Simulation summary

Q: What does DFT (r2SCAN) give for BeTe [P4₂/mnm]?
A: The electron effective mass is 0.44 m_0.

Q: What does r²SCAN+rVV10 give for As₂O₂Cl₆ [P2₁/c]?
A: The ⟨V_Bader⟩(As) is 9.3 Å3, the ⟨V_Bader⟩(O) is 14.9 Å3 and the ⟨V_Bader⟩(Cl) is 30.2 Å3.